Computed values

Formula & System & Method & Remark & Result \\
\hline
amorphous InGaZnO$_4$ with 6.9×10¹⁴ OH/cm² & reaction MoO2Cl2 → MoO2Cl* + Cl* at a full inhibitor layer of butanethiol (bound by BuSH + OH* → C4H9S* + H2O; 5.2 per nm²), supercell area 1.16 nm², p$_{gas}$ = 10 Pa & transition-state theory on r²SCAN+rVV10 & not checked against measurements; an unconfirmed saddle; one patch of a glass that a learned potential made; the product can fall back, so it assumes a further step that takes 1 s; the slab has a lower form; with estimated vibrations & base-10 logarithm of the per-site net rate in s⁻¹ at 250 °C, assuming no competing reactions -14.1; base-10 logarithm of the per-site net rate in s⁻¹ at 400 °C, assuming no competing reactions -13.9; base-10 logarithm of the per-site net rate in s⁻¹ at 550 °C, assuming no competing reactions -13.7 \\
regular Si-O bond near the interface of HfO2/SiO2 on Si0.75Ge0.25(001) strained to Si & 0.5 Å into the amorphous SiO2 from interface 1, the upper (001) face of Si0.75Ge0.25 against SiO2, total charge 0, reaction: Si-O + H2O → Si-OH + H-O & RPBE & one path at one site in one model; the end differs between HSE06 and r2SCAN; not checked against measurements & reverse barrier 0.39 eV; ΔE = E$_{final}$ − E$_{initial}$ 2.32 eV \\
gas-phase dissociative ionization e⁻ + Ta(NtBu)Cl → Ta(NtBu) + Cl⁺ + 2 e⁻ & - & r²SCAN-D4//ωB97X-D3(BJ) & not checked against measurements & thermodynamic threshold energy at 0 K 17.85 eV \\
α-cristobalite SiO$_2$(101) with a single-silanol density of 4.9 nm⁻² & band of the antisymmetric deformation of SiH3 bonded to O (2 modes per cell) at the reacting site before the step O-SiH3* + H2O → O-SiH2(OH)* + H2 (earlier: SiH3(NiPr2) binds at O-H and loses NiPr2 as HNiPr2), A$_{cell}$ = 1.6 nm² & DFT (PBEsol) & not checked against measurements & IR intensity per cell from the dynamic dipole normal to the surface 67 km/mol \\